amorphous oxide of In and Ga in the atomic ratio 1:5, O atom (of a hydroxyl; neighbours Ga at 1.88 Å (which has 4 O), Ga at 1.89 Å (5 O); H at 1.043 Å; 1.04 Å from the defect) at interstitial H (charge +1; as a hydroxyl; nearest metals Ga at 2.3 Å, Ga at 2.6 Å, Ga at 2.8 Å, Ga at 2.8 Å and Ga at 2.8 Å), broadening width 1 eV, energies corrected to reproduce the experimental peak in ZnO by LAK with a full core hole on r2SCAN geometries (remark: such values missed their lab check; a learned potential made the glass) → photon energy at which the O K-edge absorption cross section first reaches 0.25 Mb 534.08 eV, normalized first moment of the O K-edge XAS spectrum over 528–548 eV 539.93 eV, energy of the 1st of 2 peaks in the oxygen K-edge X-ray absorption spectrum 536.0 eV, photon energy of O K-edge absorption peak 2 of 2 540.9 eV